Compound; Symmetry; Method; Result
Ca₂Au₇Zn; P-4m2, tetragonal; DFT-r2SCAN; resistivity × MFP, worst axis 17.9 ×10⁻¹⁶ Ω m²
Li₃Mg₂NpS₆; C2/m, monoclinic; DFT-r2SCAN; mean atomic volume 18 Å³ per atom
ScMgPtGa; F-43m, cubic; DFT-r2SCAN; "Ga 4p orbital occupancy per atom 2.8; Ga 4p-band center vs. EF (occupied states) -2.85 eV"
Sc3Cu2Ga3; Cmcm; DFT-r2SCAN; "ε″ (interband, 3 eV) 10; ε″ (interband, 5 eV) 9.4"